{"compound": "Li3SnC2", "space_group": "Imm2", "method": "DFT-PBE", "first-shell Li bond distance (max.) [Å]": 2.295}